Simulation summary

Crystal, System, Method, Remark, Percentage contribution of carbon to the conduction band minimum (CBM) [%], Difference in conduction band edge energy between spin channels (minority minus majority) [eV]
P-4m2 phase of GaAlAs₂ in which carbon substitutes for 12.5% of the aluminum atoms (1.4×10²¹ dopants per cm³), "ordered alloy, periodically repeated neutral dopants, lattice constants fixed at the undoped r2SCAN values, no SOC", LAK on r2SCAN geometries, not checked against measurements, 2.7, 0.036
"C-doped InP (F-43m, 3.1×10²⁰ cm⁻³, 1.56% of In sites substituted)", "periodic neutral dopants, r2SCAN+rVV10 lattice of the undoped material, dopant site symmetry 3m, SOC not included", r2SCAN meta-GGA, "not checked against measurements; another form is close in energy, and other methods may prefer it", 2.8, 0.037